- Ca7Bi3O2 (Cmmm): r2SCAN+rVV10 6s-projected electron count per Bi site in the occupied bands 1.8, occupied Bi 6s band center relative to the Fermi level -11.78 eV, 6p-projected electron count per Bi site in the occupied bands 4.8, occupied Bi 6p band center relative to the Fermi level -3.31 eV, 2p-projected electron count per O site in the occupied bands 5.4, occupied O 2p band center relative to the Fermi level -5.83 eV
- ZnRuY (Imma, orthorhombic): r2SCAN 4d-projected electron count per Y site in the occupied bands 2.2, occupied Y 4d band center relative to the Fermi level -2.20 eV, 4d-projected electron count per Ru site in the occupied bands 7.6, occupied Ru 4d band center relative to the Fermi level -2.10 eV, 3d-projected electron count per Zn site in the occupied bands 9.9, occupied Zn 3d band center relative to the Fermi level -7.29 eV
- Rh₄MnCa₂P₃ (P4̄m2, tetragonal): r2SCAN 3d-projected electron count per Mn site in the occupied bands 5.6, occupied Mn 3d band center relative to the Fermi level -2.91 eV, 4d-projected electron count per Rh site in the occupied bands 8.5, occupied Rh 4d band center relative to the Fermi level -3.18 eV, 3p-projected electron count per P site in the occupied bands 3.8, occupied P 3p band center relative to the Fermi level -4.59 eV
- C6H11N7O4 (P-1): r2SCAN+rVV10 2p-projected electron count per C site in the occupied bands 1.9, C 2p-band center vs. VBM (occupied states) -6.96 eV, 1s-projected electron count per H site in the occupied bands 0.4, H 1s-band center vs. VBM (occupied states) -8.67 eV, 2p-projected electron count per O site in the occupied bands 4.8, O 2p-band center vs. VBM (occupied states) -4.53 eV
- Cu₄TeSe₅ (Pmmn, orthorhombic): r2SCAN 3d-projected electron count per Cu site in the occupied bands 9.6, occupied Cu 3d band center relative to the Fermi level -2.79 eV, 5s-projected electron count per Te site in the occupied bands 1.8, occupied Te 5s band center relative to the Fermi level -11.50 eV, 5p-projected electron count per Te site in the occupied bands 4.5, occupied Te 5p band center relative to the Fermi level -2.99 eV
- In₃Ca₄Ge (P4/mmm, tetragonal): r2SCAN 4p-projected electron count per Ge site in the occupied bands 3.6, occupied Ge 4p band center relative to the Fermi level -1.90 eV
- LiGaSnF6 (P312): r2SCAN 5p-projected electron count per Sn site in the occupied bands 0.6, Sn 5p-band center vs. VBM (occupied states) -4.70 eV, 2p-projected electron count per F site in the occupied bands 5.6, F 2p-band center vs. VBM (occupied states) -4.03 eV
- Cu6Au5Zn (Immm): r2SCAN 3d-projected electron count per Cu site in the occupied bands 9.8, occupied Cu 3d band center relative to the Fermi level -2.66 eV, 5d-projected electron count per Au site in the occupied bands 9.8, occupied Au 5d band center relative to the Fermi level -4.97 eV, 3d-projected electron count per Zn site in the occupied bands 10, occupied Zn 3d band center relative to the Fermi level -7.73 eV
- GaPtTi (Cm, monoclinic): r2SCAN 4p-projected electron count per Ga site in the occupied bands 2.5, Ga 4p-band center vs. VBM (occupied states) -3.14 eV
- Fe₂ZrScSi₂C (Cm, monoclinic): r2SCAN 3p-projected electron count per Si site in the occupied bands 3.0, occupied Si 3p band center relative to the Fermi level -3.68 eV, 2p-projected electron count per C site in the occupied bands 3.3, occupied C 2p band center relative to the Fermi level -4.41 eV
- CeNiC2 (Amm2): r2SCAN 5d-projected electron count per Ce site in the occupied bands 2.1, occupied Ce 5d band center relative to the Fermi level -3.60 eV, 4f-projected electron count per Ce site in the occupied bands 1.1, occupied Ce 4f band center relative to the Fermi level -0.80 eV, 3d-projected electron count per Ni site in the occupied bands 8.6, occupied Ni 3d band center relative to the Fermi level -2.80 eV
- Pd₄Ce₃Si₄ (Immm, orthorhombic): r2SCAN 3p-projected electron count per Si site in the occupied bands 2.9, occupied Si 3p band center relative to the Fermi level -2.87 eV
- Zn₆Au₃Cu (P2₁/m, monoclinic): r2SCAN 3d-projected electron count per Cu site in the occupied bands 9.8, occupied Cu 3d band center relative to the Fermi level -3.20 eV, 5d-projected electron count per Au site in the occupied bands 9.8, occupied Au 5d band center relative to the Fermi level -5.26 eV, 3d-projected electron count per Zn site in the occupied bands 10, occupied Zn 3d band center relative to the Fermi level -7.89 eV
- Ac2AgO4 (I4/mmm): r2SCAN 4d-projected electron count per Ag site in the occupied bands 9.4, occupied Ag 4d band center relative to the Fermi level -4.10 eV, 6d-projected electron count per Ac site in the occupied bands 1.1, occupied Ac 6d band center relative to the Fermi level -2.31 eV, 5f-projected electron count per Ac site in the occupied bands 0.4, occupied Ac 5f band center relative to the Fermi level -1.73 eV
- BaSi₆N₈ (Imm2, orthorhombic): r2SCAN 5p-projected electron count per Ba site in the occupied bands 6.0, Ba 5p-band center vs. VBM (occupied states) -11.57 eV, 3p-projected electron count per Si site in the occupied bands 1.3, Si 3p-band center vs. VBM (occupied states) -4.83 eV, 2p-projected electron count per N site in the occupied bands 4.6, N 2p-band center vs. VBM (occupied states) -3.68 eV
- Ag₂GeO₃ (P2₁2₁2₁, orthorhombic): r2SCAN 2p-projected electron count per O site in the occupied bands 5.0, O 2p-band center vs. VBM (occupied states) -4.02 eV
- Zn₃AuZr₃ (Imm2, orthorhombic): r2SCAN 4d-projected electron count per Zr site in the occupied bands 3.4, occupied Zr 4d band center relative to the Fermi level -1.70 eV, 5d-projected electron count per Au site in the occupied bands 9.6, occupied Au 5d band center relative to the Fermi level -5.26 eV, 3d-projected electron count per Zn site in the occupied bands 9.9, occupied Zn 3d band center relative to the Fermi level -7.28 eV
- Au₂NiLa₈ (C2/m, monoclinic): r2SCAN 5d-projected electron count per Au site in the occupied bands 9.4, occupied Au 5d band center relative to the Fermi level -4.94 eV
- CaSn2Bi2 (R-3m): r2SCAN+rVV10 5s-projected electron count per Sn site in the occupied bands 1.7, occupied Sn 5s band center relative to the Fermi level -7.11 eV, 5p-projected electron count per Sn site in the occupied bands 2.3, 6s-projected electron count per Bi site in the occupied bands 1.8, occupied Bi 6s band center relative to the Fermi level -11.49 eV, 6p-projected electron count per Bi site in the occupied bands 3.9
- Ni₈Ta (I4/mmm, tetragonal): r2SCAN 5d-projected electron count per Ta site in the occupied bands 4.1, occupied Ta 5d band center relative to the Fermi level -3.64 eV, 3d-projected electron count per Ni site in the occupied bands 8.8, occupied Ni 3d band center relative to the Fermi level -2.15 eV
- AgCu₄Hf (F4̄3m, cubic): r2SCAN 5d-projected electron count per Hf site in the occupied bands 3.3, occupied Hf 5d band center relative to the Fermi level -2.82 eV, 3d-projected electron count per Cu site in the occupied bands 9.7, occupied Cu 3d band center relative to the Fermi level -3.28 eV, 4d-projected electron count per Ag site in the occupied bands 9.7, occupied Ag 4d band center relative to the Fermi level -5.39 eV
- V₂LuK₂RbO₈ (P3̄m1, trigonal): r2SCAN 4p-projected electron count per Rb site in the occupied bands 6.0, Rb 4p-band center vs. VBM (occupied states) -8.48 eV, 3p-projected electron count per K site in the occupied bands 6.0, K 3p-band center vs. VBM (occupied states) -11.42 eV, 5d-projected electron count per Lu site in the occupied bands 1.2, Lu 5d-band center vs. VBM (occupied states) -2.57 eV
- Cs2NdInCl6 (P21/c): r2SCAN+rVV10 3p-projected electron count per Cl site in the occupied bands 5.5, Cl 3p-band center vs. VBM (occupied states) -2.60 eV
- Mo₂O₁₃P₃ (P1̄, triclinic): r2SCAN+U 4d-projected electron count per Mo site in the occupied bands 3.4, Mo 4d-band center vs. VBM (occupied states) -5.07 eV, 3p-projected electron count per P site in the occupied bands 1.0, P 3p-band center vs. VBM (occupied states) -6.38 eV, 2p-projected electron count per O site in the occupied bands 4.9, O 2p-band center vs. VBM (occupied states) -3.97 eV